Formula; Symmetry; Case; Functional; Result
Ti5Ge(010) surface; Cmmm; d_slab = 6.4 Å; PET-OMAD-S (machine-learned potential); γ_surf 2.0 J m⁻²
GaS; R-3m; iron substituting for gallium, substituted fraction x = 1/14; rVV10; "net spin magnetization integrated over the cell 3.074 Bohr magnetons; highest spin moment of any atom 2.670 Bohr magnetons"
WNb4Si3; I4/mcm; -; hybrid DFT (HSE06); calculated band gap Eg 0.0 eV
Co3RhSb12; R-3; arsenic substituting for antimony (next to 1 Co, 1 Rh and 2 Sb), substituted fraction x = 1/24; GAM; substitution energy E_sub 0.1 eV